First-principles data

1. Co2IrSi6 (Immm): PBE density 6.447 g/cm³, mean distance to the nearest neighbour 2.340 Å, lattice constant a 3.828 Å, lattice constant b 5.606 Å, lattice constant c 11.49 Å, mean distance from the Ir site to its 8 nearest neighbours 2.468 Å
2. TaP (P-6m2): PBEsol volume 15.5 Å³/atom